DFT results

gaseous SiF3(NH3) (name: amminetrifluorosilicon) was studied in ωB97X-D3(BJ), where its Hirshfeld charge on Si equals 0.39 e, its algebraically smallest Hirshfeld charge of an individual fluorine atom equals -0.23 e, its maximum F partial atomic charge (Hirshfeld) equals -0.22 e, its Hirshfeld charge of the ammine ligand equals 0.29 e, its Hirshfeld atomic spin population of silicon equals 0.69 and its minimum stockholder (Hirshfeld) spin population at an individual F atom equals 0.03.
Within ωB97X-D3(BJ), gaseous SiF2Cl⁺ (singlet, cation of: chlorodifluorosilyl radical) is found to have a Hirshfeld charge on Si of 0.95 e, a net charge on each F atom from Hirshfeld population analysis of -0.07 e and a Hirshfeld charge on Cl of 0.19 e.
Within ωB97X-D3(BJ), gaseous SiMe2(vinyl)⁻ (singlet, anion of: dimethyl(vinyl)silicon) is found to have a Hirshfeld charge on Si of -0.15 e, a Hirshfeld partial charge on each Me ligand of -0.25 e and a vinyl ligand charge (Hirshfeld) of -0.35 e.
Within ωB97X-D3(BJ), gaseous SiMe(OH) (name: hydroxo(methyl)silicon) is found to have a Hirshfeld charge on Si of 0.24 e, a methyl ligand charge (Hirshfeld) of -0.11 e and a Hirshfeld charge on the OH ligand of -0.14 e.
Within ωB97X-D3(BJ), gaseous SiH(NHMe) (name: hydrido(methylamido)silicon) is found to have a Hirshfeld charge on Si of 0.16 e, a q_Hirshfeld(terminal H on central Si) of -0.11 e and a Hirshfeld charge on the methylamido ligand of -0.04 e.
Within ωB97X-D3(BJ), gaseous Si(NMe2)2⁺ (doublet, cation of: bis(dimethylamido)silicon) is found to have a Hirshfeld charge on Si of 0.58 e, a Hirshfeld partial charge on each N(CH3)2 ligand of 0.21 e, a Hirshfeld atomic spin population of silicon of 0.67 and a net Hirshfeld spin per N(CH3)2 fragment of 0.17.
Within ωB97X-D3(BJ), gaseous SiF(NH3) (name: amminefluorosilicon) is found to have a Hirshfeld charge on Si of -0.06 e, a Hirshfeld charge on F of -0.26 e, a Hirshfeld charge of the ammine ligand of 0.32 e, a Hirshfeld atomic spin population of silicon of 0.86, a Hirshfeld atomic spin population of fluorine of 0.07 and a spin population on the ammine ligand from Hirshfeld analysis of 0.07.
Within ωB97X-D3(BJ), gaseous SiMe3(nPr)⁺ (doublet, cation of: trimethyl(propyl)silane) is found to have a Hirshfeld charge on Si of 0.50 e, a Hirshfeld partial charge on each Me ligand of 0.03 e, a Hirshfeld charge on the propyl ligand of 0.41 e, a Hirshfeld atomic spin population of silicon of 0.18, a Hirshfeld spin density on each methyl ligand of 0.04 and a Hirshfeld spin population on the propyl ligand of 0.70.
gaseous SiH2(CO)⁺ (doublet, cation of: carbonyldihydridosilicon) was studied in ωB97X-D3(BJ), where its Hirshfeld charge on Si equals 0.58 e, its net charge on each H atom from Hirshfeld population analysis equals 0.02 e, its Hirshfeld charge of the carbonyl ligand equals 0.37 e, its Hirshfeld atomic spin population of silicon equals 0.75, its Hirshfeld spin population on each H atom equals 0.04 and its Hirshfeld spin on the bound CO equals 0.16.
gaseous SiHClBr (name: bromochlorosilyl radical) was studied in ωB97X-D3(BJ), where its Hirshfeld charge on Si equals 0.25 e, its Hirshfeld charge on H equals -0.05 e, its Hirshfeld charge on Cl equals -0.11 e, its Hirshfeld charge on Br equals -0.09 e, its Hirshfeld atomic spin population of silicon equals 0.70 and its Hirshfeld atomic spin population of hydrogen equals 0.07.
gaseous SiH(OMe)3⁺ (doublet, cation of: trimethoxysilane) was studied in ωB97X-D3(BJ), where its Hirshfeld charge on Si equals 0.60 e, its q_Hirshfeld(terminal H on central Si) equals -0.03 e, its lowest net charge (Hirshfeld) on an individual methoxido ligand equals -0.01 e, its highest Hirshfeld charge on a methoxy ligand equals 0.41 e, its Hirshfeld atomic spin population of silicon equals 0.01 and its Hirshfeld spin density on the terminal H of the central Si atom equals 0.00.
gaseous SiF3(OiPr)⁻ (doublet, anion of: trifluoro(isopropoxy)silane) was studied in ωB97X-D3(BJ) (remark: the ion is at best metastable), where its Hirshfeld charge on Si equals 0.21 e, its algebraically smallest Hirshfeld charge of an individual fluorine atom equals -0.31 e, its maximum F partial atomic charge (Hirshfeld) equals -0.28 e, its Hirshfeld partial charge of the isopropoxo ligand equals -0.33 e, its Hirshfeld atomic spin population of silicon equals 0.70 and its minimum stockholder (Hirshfeld) spin population at an individual F atom equals 0.03.
gaseous Si(NH2)4 (name: tetraaminosilane) was studied in ωB97X-D3(BJ), where its Hirshfeld charge on Si equals 0.46 e and its partial charge carried by each NH₂ moiety in the Hirshfeld scheme equals -0.11 e.
gaseous SiMe3(OCH2CF3) (name: trimethyl(2,2,2-trifluoroethoxy)silane) was studied in ωB97X-D3(BJ), where its Hirshfeld charge on Si equals 0.43 e, its Hirshfeld partial charge on each Me ligand equals -0.09 e and its Hirshfeld charge on the 2,2,2-trifluoroethoxo ligand equals -0.18 e.
Within ωB97X-D3(BJ), gaseous SiH3(SH)⁺ (doublet, cation of: (sulfanyl)silane) is found to have a Hirshfeld charge on Si of 0.47 e, a Hirshfeld charge per terminal H on the central Si atom of -0.01 e, a Hirshfeld partial charge of the hydrosulfido ligand of 0.55 e, a Hirshfeld atomic spin population of silicon of 0.04, a Hirshfeld spin population ρ_spin of each single-atom H substituent on the central Si of 0 and a Hirshfeld spin population on the sulfanyl ligand of 0.91.
Within ωB97X-D3(BJ), gaseous SiMe(NMe2)2 (name: bis(dimethylamido)(methyl)silicon) is found to have a Hirshfeld charge on Si of 0.29 e, a methyl ligand charge (Hirshfeld) of -0.09 e, a q_min (Hirshfeld, one NMe2 ligand) of -0.12 e, a most positive Hirshfeld partial charge on a single N(CH3)2 ligand of -0.08 e, a Hirshfeld atomic spin population of silicon of 0.66 and a CH3 spin population (Hirshfeld) of 0.11.
gaseous SiI⁻ (triplet, anion of: iodosilylidyne radical) was studied in ωB97X-D3(BJ), where its Hirshfeld charge on Si equals -0.57 e, its Hirshfeld charge on I equals -0.43 e, its Hirshfeld atomic spin population of silicon equals 1.81 and its Hirshfeld atomic spin population of iodine equals 0.19.
gaseous SiHBr3⁺ (doublet, cation of: tribromosilane) was studied in ωB97X-D3(BJ), where its Hirshfeld charge on Si equals 0.39 e, its Hirshfeld charge on H equals 0.00 e, its algebraically smallest Hirshfeld charge of an individual bromine atom equals 0.10 e, its maximum Br partial atomic charge (Hirshfeld) equals 0.25 e, its Hirshfeld atomic spin population of silicon equals 0.01 and its Hirshfeld atomic spin population of hydrogen equals 0.00.
gaseous SiHMe2Cl⁺ (doublet, cation of: chlorodimethylsilane) was studied in ωB97X-D3(BJ), where its Hirshfeld charge on Si equals 0.52 e, its q_Hirshfeld(terminal H on central Si) equals 0.00 e, its least positive methyl ligand charge (Hirshfeld) equals 0.10 e, its most positive sum of stockholder (Hirshfeld) atomic charges over one methyl ligand equals 0.34 e, its Hirshfeld charge on Cl equals 0.05 e and its Hirshfeld atomic spin population of silicon equals 0.18.
gaseous SiH2Br (name: bromosilyl radical) was studied in ωB97X-D3(BJ), where its Hirshfeld charge on Si equals 0.23 e, its net charge on each H atom from Hirshfeld population analysis equals -0.06 e, its Hirshfeld charge on Br equals -0.11 e, its Hirshfeld atomic spin population of silicon equals 0.77, its Hirshfeld spin population on each H atom equals 0.06 and its Hirshfeld atomic spin population of bromine equals 0.12.
Within ωB97X-D3(BJ), gaseous SiF2(OH)⁻ (singlet, anion of: difluoro(hydroxo)silicon) is found to have a Hirshfeld charge on Si of -0.07 e, a net charge on each F atom from Hirshfeld population analysis of -0.32 e and a Hirshfeld charge on the OH ligand of -0.29 e.
gaseous SiCpCl2⁺ (singlet, cation of: dichloro(cyclopentadienyl)silicon) was studied in ωB97X-D3(BJ), where its Hirshfeld charge on Si equals 0.48 e, its Cp ligand charge (Hirshfeld) equals 0.46 e and its net charge on each Cl atom from Hirshfeld population analysis equals 0.03 e.
gaseous SiH2(OiPr) (name: dihydrido(isopropoxo)silicon) was studied in ωB97X-D3(BJ), where its Hirshfeld charge on Si equals 0.27 e, its lowest Hirshfeld charge q(H) of any H atom bonded only to the central Si equals -0.08 e, its highest Hirshfeld atomic charge of a terminal hydrogen bound to the central silicon equals -0.07 e, its Hirshfeld partial charge of the isopropoxo ligand equals -0.11 e, its Hirshfeld atomic spin population of silicon equals 0.75 and its minimum Hirshfeld spin population on a terminal H atom bonded to the central Si equals 0.06.
gaseous SiMe3(OEt) (name: ethoxytrimethylsilane) was studied in ωB97X-D3(BJ), where its Hirshfeld charge on Si equals 0.43 e, its least positive methyl ligand charge (Hirshfeld) equals -0.10 e, its most positive sum of stockholder (Hirshfeld) atomic charges over one methyl ligand equals -0.08 e and its net charge on the OC2H5 ligand from Hirshfeld population analysis equals -0.16 e.